[DFT-r2SCAN] a-In–Ga–Zn–O with cation ratio In:Ga:Zn = 3:1:2, In atom (with a share of the trapped electrons; neighbours O at 2.05, 2.14, 2.15 and 2.37 Å; nearest metal In at 2.82 Å; 5.1 Å from the defect) at interstitial H (charge -1; as a hydroxyl; nearest metals Zn at 2.3 Å, In at 2.4 Å, In at 2.7 Å, In at 2.8 Å and In at 3.0 Å) (remark: not checked against measurements; a learned potential made the glass; metals trap two of the electrons, and in HSE06 such forms are almost never as stable as charge +1; includes a lasting rearrangement of the glass; without the cell's charged background, about 0.2 eV higher per unit of positive charge; with the core hole its sign may differ): In 1s XPS binding energy shift (initial-state approximation) referenced to the mean of all In sites in the defect-free film = 0.21 eV, initial-state ΔBE(In 1s) vs. the same atom without the defect = 0.12 eV